First-principles data

At the transition-state theory on r²SCAN+rVV10 level, the reaction O-[C3H9Si]* + Al(iBu)3 → O-Al(iBu)2* + [C3H9Si]iBu (Al(iBu)3 = triisobutylaluminium) at a full inhibitor layer of (dimethylamino)trimethylsilane (bound by SiMe3(NMe2) + H* → SiC3H9* + C2H7N; 2.8 per nm²), less one molecule per cell, on amorphous SiO2 with 4.1 OH per nm² (1.45 nm² cell, gas at 10 Pa) (remark: not checked against measurements; one patch of a glass that a learned potential made; the slab has a lower form; with estimated vibrations) shows a log10 of the prefactor of the reaction from the adsorbed state in s⁻¹ at 250 °C of 13.1 and a log10 of the rate constant from the adsorbed state in s⁻¹ at 250 °C of -11.5.

According to transition-state theory on r²SCAN+rVV10, trimethylindium adsorbed on a full inhibitor layer of aniline (bound by aniline + OH* → C6H6N* + H2O; 4.2 per nm²), less one molecule per cell, on amorphous HfO2 with 6.7 OH per nm² (1.19 nm² cell, gas at 10 Pa) (remark: not checked against measurements; one patch of a glass that a learned potential made; with estimated vibrations) has a log10 of the fractional coverage of physisorbed or chemisorbed intact molecules in equilibrium with the gas at 250 °C, not counting reactions of -5.3.

According to r²SCAN+rVV10, the reaction MoCl5 → MoCl4* + Cl* on bare CoSi2(111) with the surface stacking sequence Si/Co/Si (slab cell with a surface area of 1.10 nm²) (remark: this method missed its lab check on barriers) has a ΔE‡ relative to the separated reactants of -3.26 eV.

According to HSE06-D3(BJ)//r²SCAN+rVV10, the reaction Co(C5H5)* + H2 → CoH* + CpH on amorphous Si3N4 with 4.3 NH2 and 4.3 NH per nm², carrying the product of N-H* + CoCp2 → N-Co(C5H5)* + CpH (1.16 nm² cell) (remark: not checked against measurements; its edge-sharing tetrahedra may be unusually reactive; one patch of a glass that a learned potential made; the precursor's own reaction is doubtful; the reference surface relaxed to a lower form; the slab has a lower form) has a ΔE‡ relative to the separated reactants of 0.58 eV, a reaction energy from the separated reactants to the adsorbed products of 0.42 eV, a reaction energy including product desorption, relative to the separated reactants of 1.26 eV, a ΔE_rxn (separated reactants → separated products, surface annealed) of 0.67 eV and a byproduct desorption energy, E_des of 0.84 eV.

According to optB88-vdW//r²SCAN+rVV10, the reaction [C2H5S]* + Ru(EtCp)2 → EtCp* + [C2H5S]Ru(EtCp) (Ru(EtCp)2 = bis(ethylcyclopentadienyl)ruthenium) at a full inhibitor layer of diethyl disulfide (bound by Et2S2 → 2 C2H5S*; 2.8 per nm²), less one molecule per cell, on clean (100) surface of TiN (slab cell with a surface area of 1.78 nm²) (remark: not checked against measurements) has a reaction energy including product desorption, relative to the separated reactants of 1.99 eV.

At the r²SCAN+rVV10 level, bis(ethylcyclopentadienyl)ruthenium adsorbed on a full inhibitor layer of (diethylamino)trimethylsilane (bound by SiMe3(NEt2) → SiC7H18N* + ½ H2; 1.9 per nm²), less one molecule per cell, on bare Ru(0001) (1.57 nm² cell) (remark: not checked against measurements; the inhibitors move aside, over an unknown barrier) shows a ΔE_ads for the molecularly adsorbed state (negative = stable) of -2.37 eV.

At the transition-state theory on optB88-vdW//r²SCAN+rVV10 level, the reaction MoO2(acac)2 → MoO(acac)2* + O* (MoO2(acac)2 = bis(acetylacetonato)dioxomolybdenum) at a full inhibitor layer of (dimethylamino)trimethylsilane (bound by SiMe3(NMe2) → SiC5H14N* + ½ H2; 2.0 per nm²) on bare W(110) (1.48 nm² cell, gas at 10 Pa) (remark: not checked against measurements; the inhibitors move aside, over an unknown barrier; with estimated vibrations) shows a log10 of the site-normalized net reaction rate in s⁻¹ at 150 °C, with competing channels neglected of 1.6, a log10 of the site-normalized net reaction rate in s⁻¹ at 250 °C, with competing channels neglected of 3.5 and a log10 of the site-normalized net reaction rate in s⁻¹ at 350 °C, with competing channels neglected of 3.3.

At the optB88-vdW//r²SCAN+rVV10 level, the reaction Hf(MeCp)2Me2 → Hf(MeCp)2Me* + Me* (Hf(MeCp)2Me2 = dimethylbis(methylcyclopentadienyl)hafnium) on OH-terminated a-MoO3 (4.1 OH/nm²) as a model for molybdenum native oxide (slab cell with a surface area of 1.46 nm²) (remark: not checked against measurements; one patch of a glass that a learned potential made) shows a reaction energy from the separated reactants to the adsorbed products of -1.91 eV.

According to transition-state theory on r²SCAN+rVV10, the reaction N-H* + Hf(NMe2)4 → N-Hf(NMe2)3* + HNMe2 (Hf(NMe2)4 = tetrakis(dimethylamido)hafnium) at a full inhibitor layer of (dimethylamino)trimethylsilane (bound by SiMe3(NMe2) + H* → SiC3H9* + C2H7N; 2.5 per nm²) on NH2/OH/NH-terminated amorphous Si2N2O (1.7, 3.4 and 3.4 groups/nm², respectively) (surface cell area 1.18 nm², p = 10 Pa) (remark: not checked against measurements; its edge-sharing tetrahedra may be unusually reactive; one patch of a glass that a learned potential made; the slab has a lower form; with estimated vibrations) has a log10 of the site-normalized net reaction rate in s⁻¹ at 150 °C, with competing channels neglected of -27.3, a log10 of the site-normalized net reaction rate in s⁻¹ at 250 °C, with competing channels neglected of -23.9 and a log10 of the site-normalized net reaction rate in s⁻¹ at 350 °C, with competing channels neglected of -21.5.

According to rev-vdW-DF2//r²SCAN+rVV10, the reaction CoCp(CO)2 → Co(CO)2* + C5H5* (CoCp(CO)2 = dicarbonyl(cyclopentadienyl)cobalt) at a full inhibitor layer of butanethiol (bound by BuSH → C4H9S* + ½ H2; 6.1 per nm²) on bare Cu(111) surface (slab cell with a surface area of 1.48 nm²) (remark: not checked against measurements; a structure isn't fully relaxed; from a constrained structure, not a true saddle; the inhibitors move aside, over an unknown barrier) has a ΔE‡ relative to the separated reactants of 6.22 eV, a barrier height measured from the adsorbed state of 6.57 eV and a change in transition-state energy on inhibition, inhibited minus uninhibited, most favourable site on each surface of 6.51 eV.

According to HSE06-D3(BJ)//r²SCAN+rVV10, the reaction Ge-H* + Si3H8 → Ge-SiH3* + SiH3(SiH3) on H-terminated Si0.5Ge0.5(100)-(2×1) (one H per dimer atom) (slab cell with a surface area of 1.22 nm²) (remark: not checked against measurements; one random arrangement of the alloy) has a reaction energy from the separated reactants to the adsorbed products of -0.80 eV, a reaction energy including product desorption, relative to the separated reactants of -0.43 eV and a byproduct desorption energy, E_des of 0.37 eV.

According to r²SCAN+rVV10, the reaction InCp → C5H4In* + H* (by C-H scission; InCp = (cyclopentadienyl)indium) at a full inhibitor layer of butanethiol (bound by BuSH → C4H9S* + ½ H2; 5.9 per nm²), less one molecule per cell, on bare Mo(110) surface (slab cell with a surface area of 1.54 nm²) (remark: not checked against measurements; from a constrained structure, not a true saddle; the top may be a constrained point on the way into the layer) has a ΔE‡ relative to the separated reactants of 0.22 eV and a change in transition-state energy on inhibition, inhibited minus uninhibited, most favourable site on each surface of 2.60 eV.

At the r²SCAN+rVV10 level, an inhibitor layer of butylphosphonic acid (bound by BuPO3H2 + OH* → PC4H10O3* + H2O) on disordered RuO2/Ru(0001) with 3.8 OH nm⁻², a stand-in for ruthenium's native oxide (slab cell with a surface area of 1.57 nm²) (remark: this method missed its lab check on layers' densities and losses; one patch of a glass that a learned potential made; sensitive to the site) shows a mean reaction energy of the molecules added between 0 and 0.6 per nm² of -1.86 eV.

At the rev-vdW-DF2//r²SCAN+rVV10 level, the reaction Mo(NtBu)2(NMe2)2 → Mo(NtBu)2(NMe2)* + NMe2* (Mo(NtBu)2(NMe2)2 = bis(tert-butylimido)bis(dimethylamido)molybdenum) on bare Co(0001) surface (slab cell with a surface area of 1.47 nm²) (remark: r2SCAN+rVV10 missed its lab check on barriers; from a constrained structure, not a true saddle) shows a barrier height measured from the adsorbed state of 0.12 eV and a ΔE‡ relative to the separated reactants of -2.07 eV.

According to optB88-vdW//r²SCAN+rVV10, the reaction O-H* + TiCl4 → O-TiCl3* + HCl at a full inhibitor layer of acetylacetone (enol) (bound by Hacac + OH* → C5H7O2* + H2O; 2.0 per nm²) on amorphous TiO2 with 4.1 OH/nm² (slab cell with a surface area of 1.46 nm²) (remark: not checked against measurements; one patch of a glass that a learned potential made) has a reaction energy including product desorption, relative to the separated reactants of -0.38 eV.

According to transition-state theory on r²SCAN+rVV10, the reaction C4H9S* + H2 → BuSH + H* at a full inhibitor layer of butanethiol (bound by BuSH + OH* → C4H9S* + H2O; 5.7 per nm²) on wurtzite CoO(0001) with 5.7 bridging OH per nm² (a model of cobalt's native oxide) (1.40 nm² cell, gas at 10 Pa) (remark: this method missed its lab check on layers' densities and losses; a higher saddle may lie on the way; an unconfirmed saddle; the reference surface relaxed to a lower form; the surface rearranged as it relaxed) has a log10 of the reactive sticking coefficient at 250 °C of -14.8.

According to RPBE//r²SCAN+rVV10, the reaction HfCpCl3 → Hf(C5H5)Cl2* + Cl* (HfCpCl3 = trichloro(cyclopentadienyl)hafnium) on clean c-TaN(100), distorted (slab cell with a surface area of 1.54 nm²) (remark: r2SCAN+rVV10 missed its lab check on barriers; a structure isn't fully relaxed; its electronic state is in doubt; the ideal slab's distortion is peculiar to this cell) has a barrier height measured from the adsorbed state of 0.88 eV and a ΔE‡ relative to the separated reactants of -0.29 eV.

According to transition-state theory on r²SCAN+rVV10, the reaction O-H* + HfCl4 → O-HfCl3* + HCl at a full inhibitor layer of (dimethylamino)trimethylsilane (bound by SiMe3(NMe2) + H* → SiC3H9* + C2H7N; 3.4 per nm²), less one molecule per cell, on OH/H-terminated Si(100)-(2×1) (one of each per dimer, all OH on the same side of the dimer row) (surface cell area 1.18 nm², p = 10 Pa) (remark: not checked against measurements; from a constrained structure, not a true saddle; with estimated vibrations) has an Arrhenius activation energy E_a with the adsorbed state as initial state, T = 250 °C of 1.01 eV, a log10 of the prefactor of the reaction from the adsorbed state in s⁻¹ at 250 °C of 13.1, a log10 of the rate constant from the adsorbed state in s⁻¹ at 250 °C of 3.4 and a log10 of the reactive sticking coefficient at 250 °C of -5.4.

At the transition-state theory on optB88-vdW//r²SCAN+rVV10 level, the reaction Hf(NMe2)4 → C8H23HfN4* + H* (by C-H scission; Hf(NMe2)4 = tetrakis(dimethylamido)hafnium) on clean (100) surface of TiC (surface cell area 1.21 nm², p = 10 Pa) (remark: r2SCAN+rVV10 missed its lab check on sticking probabilities) shows a log10 of the rate constant from the adsorbed state in s⁻¹ at 250 °C of 4.6.

At the transition-state theory on optB88-vdW//r²SCAN+rVV10 level, HfCl4 adsorbed on a full inhibitor layer of aniline (bound by aniline → aniline*; 0.9 per nm²) on amorphous Al2O3 with 7.2 F per nm² (1.11 nm² cell, gas at 10 Pa) (remark: not checked against measurements; one patch of a glass that a learned potential made; the slab has a lower form; with estimated vibrations) shows a log10 of the fractional coverage of physisorbed or chemisorbed intact molecules in equilibrium with the gas at 250 °C, not counting reactions of -1.6.

At the optB88-vdW//r²SCAN+rVV10 level, the reaction C4H9S* → C4H8 + SH* at a full inhibitor layer of butanethiol (bound by BuSH + OH* → C4H9S* + H2O; 5.5 per nm²) on hydroxylated wurtzite ZnO(0001), with 5.6 bridging OH per nm² (1.44 nm² cell) (remark: r2SCAN+rVV10 missed its lab check on layers' densities and losses; the polar slab has an unscreened field) shows an activation energy of 2.75 eV, a reaction energy to the adsorbed products of 0.88 eV, a ΔE_rxn (separated products) of 1.49 eV and a byproduct desorption energy, E_des of 0.60 eV.

At the transition-state theory on optB88-vdW//r²SCAN+rVV10 level, MoCl5 adsorbed on a full inhibitor layer of acetic acid (bound by AcOH + OH* → C2H3O2* + H2O; 3.4 per nm²) on amorphous WO3 with 4.1 OH/nm² (model of the native oxide on W) (surface cell area 1.46 nm², p = 10 Pa) (remark: not checked against measurements; one patch of a glass that a learned potential made; with estimated vibrations) shows a log10 of the fractional coverage of physisorbed or chemisorbed intact molecules in equilibrium with the gas at 400 °C, not counting reactions of -5.9.